## 4H-SiC, Co(Si), 4H, Si(h) site, charge state -2, 3 unpaired electrons, free-carrier scattering neglected, defect concentration 1×10²⁰ cm⁻³, directionally averaged
r2SCAN + T-matrix and Boltzmann transport results
remark: this method missed its lab check on dopants that give free carriers; leaves out scattering by the defect's spin or reorientation
lattice thermal conductivity at 300 K (with only the defect's mass change): 270 W/(m K)

## sapphire (Al₂O₃), Co(Al), charge state -1, 3 unpaired electrons, free-carrier scattering neglected, defect concentration 1 × 10²⁰ cm⁻³, directionally averaged
PBEsol (partly with r2SCAN force constants) + T-matrix and Boltzmann transport results
remark: the same calculation in r2SCAN missed its lab check on dopants that give free carriers; the defect's scattering is probably a little low; leaves out scattering by the defect's spin or reorientation
lattice thermal conductivity at 300 K (free paths limited by boundaries to 20 nm): 11.1 W/(m K)
lattice thermal conductivity at 300 K (free paths limited by boundaries to 100 nm): 17.5 W/(m K)
lattice thermal conductivity at 300 K (free paths limited by boundaries to 1000 nm): 25.4 W/(m K)

## GaN (gallium nitride), nitrogen monovacancy (V_N), q = +1, without phonon-carrier scattering, orientational average
HSE06 (partly with r2SCAN force constants) + T-matrix and Boltzmann transport results
remark: the same calculation in r2SCAN missed its lab check on dopants that give free carriers; the defect's scattering is probably a little low; a lower structure may have been missed; this charge state may not be the stable one
lattice thermal conductivity at 300 K (1e17 defects/cm³): 238 W/(m K)
lattice thermal conductivity at 300 K (1e18 defects/cm³): 230 W/(m K)
lattice thermal conductivity at 300 K (1e19 defects/cm³): 187 W/(m K)
lattice thermal conductivity at 300 K (1e20 defects/cm³): 98.0 W/(m K)
lattice thermal conductivity at 300 K (1e21 defects/cm³): 37.0 W/(m K)

## MgO (Fm-3m), interstitial P, charge +3, no free-carrier scattering, 1e20 defects/cm³
HSE06 (partly with r2SCAN force constants) + T-matrix and Boltzmann transport results
remark: the same calculation in r2SCAN missed its lab check on dopants that give free carriers; the defect's scattering is probably a little low
lattice thermal conductivity at 300 K (free paths limited by boundaries to 20 nm): 12.8 W/(m K)
lattice thermal conductivity at 300 K (free paths limited by boundaries to 100 nm): 17.9 W/(m K)
lattice thermal conductivity at 300 K (free paths limited by boundaries to 1000 nm): 23.4 W/(m K)

## zinc-blende GeSi (F-43m), interstitial Al, ordered model, charge +1, no free-carrier scattering, 1e20 defects/cm³
HSE06 (partly with r2SCAN force constants) + T-matrix and Boltzmann transport results
remark: the same calculation in r2SCAN missed its lab check on dopants that give free carriers; from a small supercell, whose images affect the defect strongly; the real, disordered material conducts heat much less well
lattice thermal conductivity at 300 K (with only the defect's force-constant change, as if it had no mass): 83.8 W/(m K)

## InAs (indium arsenide), Hf(In), q = +1, n_def = 1 × 10²⁰ cm⁻³, no scattering by free carriers
PBEsol (partly with r2SCAN force constants) + T-matrix and Boltzmann transport results
remark: the same calculation in r2SCAN missed its lab check on dopants that give free carriers; the host's gap nearly or wholly closes in this functional
lattice thermal conductivity at 300 K (with only the defect's mass change): 17.0 W/(m K)

## wurtzite AlN (P63mc), Mn on Al's site, charge -1, 5 unpaired electrons, no free-carrier scattering, 1e20 defects/cm³, averaged over directions
r2SCAN + T-matrix and Boltzmann transport results
remark: this method missed its lab check on dopants that give free carriers; the defect's scattering is probably a little low; leaves out scattering by the defect's spin or reorientation
lattice thermal conductivity at 300 K (free paths limited by boundaries to 20 nm): 29.0 W/(m K)
lattice thermal conductivity at 300 K (free paths limited by boundaries to 100 nm): 60.6 W/(m K)
lattice thermal conductivity at 300 K (free paths limited by boundaries to 1000 nm): 103 W/(m K)

## ZnInGaO₄ (zinc indium gallium oxide) (R3m), Ta(Zn), ordered approximant, +3 charged defect, excl. free-carrier scattering, directional avg.
PBEsol (partly with r2SCAN force constants) + T-matrix and Boltzmann transport results
remark: the same calculation in r2SCAN missed its lab check on dopants that give free carriers; the defect's scattering is probably a little low; the real, disordered material conducts heat much less well
lattice thermal conductivity at 300 K (1e17 defects/cm³): 23.2 W/(m K)
lattice thermal conductivity at 300 K (1e18 defects/cm³): 23.0 W/(m K)
lattice thermal conductivity at 300 K (1e19 defects/cm³): 21.6 W/(m K)
lattice thermal conductivity at 300 K (1e20 defects/cm³): 15.9 W/(m K)
lattice thermal conductivity at 300 K (1e21 defects/cm³): 7.95 W/(m K)

## Si, silicon monovacancy (V_Si), q = +2, without phonon-carrier scattering
r2SCAN + T-matrix and Boltzmann transport results
remark: this method missed its lab check on dopants that give free carriers; the change in the bonds probably reaches beyond the atoms calculated; rough, as it's largely extrapolated to long waves; a lower structure may have been missed; this charge state may not be the stable one; rough, as an atom is too loosely held to be harmonic; sensitive to a small gap between the defect's levels
lattice thermal conductivity at 300 K (1e21 defects/cm³): 15.1 W/(m K)

## c-In₂O₃, H(O), q = +1, n_def = 1 × 10²⁰ cm⁻³, no scattering by free carriers
r2SCAN + T-matrix and Boltzmann transport results
remark: this method missed its lab check on dopants that give free carriers; the defect's scattering is probably a little low; rough, as an atom is too loosely held to be harmonic
lattice thermal conductivity at 300 K (with only the defect's force-constant change): 9.79 W/(m K)

## C (Fd3̄m), Tiᵢ, zero net charge
HSE06 (partly with r2SCAN force constants) + T-matrix and Boltzmann transport results
remark: the same calculation in r2SCAN missed its lab check; from a small supercell, whose images affect the defect strongly
lattice thermal conductivity at 300 K (1e17 defects/cm³): 2590 W/(m K)
lattice thermal conductivity at 300 K (1e18 defects/cm³): 2360 W/(m K)
lattice thermal conductivity at 300 K (1e19 defects/cm³): 1460 W/(m K)
lattice thermal conductivity at 300 K (1e20 defects/cm³): 551 W/(m K)

## GaP (gallium phosphide), B(Ga), zero net charge
r2SCAN + T-matrix and Boltzmann transport results
remark: this method missed its lab check
lattice thermal conductivity at 300 K (1e17 defects/cm³): 104 W/(m K)
lattice thermal conductivity at 300 K (1e18 defects/cm³): 103 W/(m K)
lattice thermal conductivity at 300 K (1e19 defects/cm³): 95.1 W/(m K)
lattice thermal conductivity at 300 K (1e20 defects/cm³): 60.9 W/(m K)
lattice thermal conductivity at 300 K (1e21 defects/cm³): 23.8 W/(m K)

## InP (indium phosphide), Mg(In), q = -1, n_def = 1 × 10²⁰ cm⁻³, no scattering by free carriers
PBEsol (partly with r2SCAN force constants) + T-matrix and Boltzmann transport results
remark: the same calculation in r2SCAN missed its lab check on dopants that give free carriers; the change in the bonds probably reaches beyond the atoms calculated
lattice thermal conductivity at 300 K (with only the defect's mass change): 30.0 W/(m K)

## zinc blende BP, Si(B), q = +1, n_def = 1 × 10²⁰ cm⁻³, no scattering by free carriers
HSE06 (partly with r2SCAN force constants) + T-matrix and Boltzmann transport results
remark: the same calculation in r2SCAN missed its lab check on dopants that give free carriers
lattice thermal conductivity at 300 K (free paths limited by boundaries to 20 nm): 29.7 W/(m K)
lattice thermal conductivity at 300 K (free paths limited by boundaries to 100 nm): 74.8 W/(m K)
lattice thermal conductivity at 300 K (free paths limited by boundaries to 1000 nm): 164 W/(m K)

## ZnO (zinc oxide), Cuᵢ, q = +1, n_def = 1 × 10²⁰ cm⁻³, no scattering by free carriers
r2SCAN + T-matrix and Boltzmann transport results
remark: this method missed its lab check on dopants that give free carriers; the defect's scattering is probably a little low
lattice thermal conductivity at 300 K (perpendicular to c): 25.7 W/(m K)
lattice thermal conductivity at 300 K (along c): 29.1 W/(m K)

## BN (F-43m), interstitial O, charge -2, no free-carrier scattering, 1e20 defects/cm³
r2SCAN + T-matrix and Boltzmann transport results
remark: this method missed its lab check on dopants that give free carriers; the defect's scattering is probably a little low
lattice thermal conductivity at 300 K (with only the defect's force-constant change, as if it had no mass): 305 W/(m K)

## zinc-blende AlP (F-43m), Si on P's site, charge -1, no free-carrier scattering, 1e20 defects/cm³
PBEsol (partly with r2SCAN force constants) + T-matrix and Boltzmann transport results
remark: the same calculation in r2SCAN missed its lab check on dopants that give free carriers; the defect's scattering is probably a little low; the change in the bonds probably reaches beyond the atoms calculated
lattice thermal conductivity at 300 K (free paths limited by boundaries to 20 nm): 11.0 W/(m K)
lattice thermal conductivity at 300 K (free paths limited by boundaries to 100 nm): 24.7 W/(m K)
lattice thermal conductivity at 300 K (free paths limited by boundaries to 1000 nm): 48.8 W/(m K)

## alpha-Ga₂O₃ (R3̄c), C(Ga), 1E20 defects/cm3 of charge +1, C relaxes away from the ideal site, phonon scattering by carriers not included
PBEsol (partly with r2SCAN force constants) + T-matrix and Boltzmann transport results
remark: the same calculation in r2SCAN missed its lab check on dopants that give free carriers; the defect's scattering is probably a little low
lattice thermal conductivity at 300 K (perpendicular to c): 12.1 W/(m K)
lattice thermal conductivity at 300 K (along c): 12.6 W/(m K)

## β-Si₃N₄ (P6₃/m), Cr(Si), charge state 0, 2 unpaired spins, defect concentration 1e20 cm⁻³, isotropic average
r2SCAN + T-matrix and Boltzmann transport results
remark: this method missed its lab check; leaves out scattering by the defect's spin or reorientation; this method makes the pure crystal's conductivity far too high
lattice thermal conductivity at 300 K (free paths limited by boundaries to 20 nm): 18.6 W/(m K)
lattice thermal conductivity at 300 K (free paths limited by boundaries to 100 nm): 36.8 W/(m K)
lattice thermal conductivity at 300 K (free paths limited by boundaries to 1000 nm): 67.3 W/(m K)

## GaAs (gallium arsenide), arsenic monovacancy (V_As), q = +1, n_def = 1 × 10²⁰ cm⁻³, no scattering by free carriers
r2SCAN + T-matrix and Boltzmann transport results
remark: this method missed its lab check on dopants that give free carriers; the defect's scattering is probably a little low; a lower structure may have been missed; this charge state may not be the stable one
lattice thermal conductivity at 300 K (free paths limited by boundaries to 20 nm): 4.59 W/(m K)
lattice thermal conductivity at 300 K (free paths limited by boundaries to 100 nm): 7.35 W/(m K)
lattice thermal conductivity at 300 K (free paths limited by boundaries to 1000 nm): 10.8 W/(m K)